DFT results

SiMe3(NHSiMe3) adsorbed on α-quartz SiO2(0001) with 9.7 geminal silanols per nm² (coverage 0.70 per nm², intact) was studied in RPBE-D3//r2SCAN+rVV10 (remark: the same calculation in r2SCAN+rVV10 missed its lab check), where its adsorption energy, negative when adsorption is favourable equals -0.67 eV.